Simulation summary

[DFT-HSE06] Co6NiPt (space group P4/mmm), 2 + 2 superlattice: net magnetization = 1.6 μB/atom
[DFT-r2SCAN] MgNd2CoCd (space group P4/mmm) (remark: doubtful: the cell isn't fully relaxed): E_f = -0.1 eV/atom
[DFT-r2SCAN] Ti2Fe3As2 (space group R3m): E_f = -0.4 eV/atom
[PBEsol+DMFT] cubic TiAl3: long-time d-shell moment in the paramagnet (maximum over sites) = 0.169 Bohr magnetons, largest equal-time local magnetic moment of any d shell = 1.655 Bohr magnetons, effective mass enhancement = 1.129